| compound | case | theory | remark | energy change on moving the solute from an interstitial site in bulk Ta to the most stable segregation site [eV] |
|---|---|---|---|---|
| F segregated at the Σ5 (310)[001] symmetric tilt grain boundary in bcc Ta | one impurity atom per 1.04 nm² | RPBE | the same calculation in r2SCAN missed its lab check | -1.13 |